Calculated properties

| compound | symmetry | system | method | result |
|---|---|---|---|---|
| TaTiBa2O6 | #123 | on the lattice of Ba2ZrTaO6 | DFT-PBEsol | density of states within about 0.2 eV of the Fermi energy 0.257 states/eV per atom |
| Al3V2 | #12 | - | DFT-PBEsol | density of states within about 0.2 eV of the Fermi energy 0.403 states/eV per atom; Voigt–Reuss–Hill shear modulus 89.47 GPa; Hill Young's modulus EH 220.2 GPa; Poisson's ratio (Hill) 0.231; polycrystalline longitudinal sound velocity 7.740 km s⁻¹; S-wave velocity of the polycrystalline material 4.580 km s⁻¹ |
| Nb2W2CN | #156 | - | DFT-HSE06 | density of states within about 0.2 eV of the Fermi energy 0.377 states/eV per atom; Voigt–Reuss–Hill shear modulus 146.5 GPa; Hill Young's modulus EH 376.7 GPa; C11 500.1 GPa; C12 152.0 GPa; C13 206.6 GPa |
| Ti2TaSb | P4/mmm | - | MS-PBEl | density of states within about 0.2 eV of the Fermi energy 0.728 states/eV per atom; Fermi velocity averaged over the Fermi surface 3.455 10⁵ m/s |